{"compound": "Al3BP4", "space_group": "#160", "method": "DFT (r2SCAN)", "formation energy [eV per atom]": -0.47}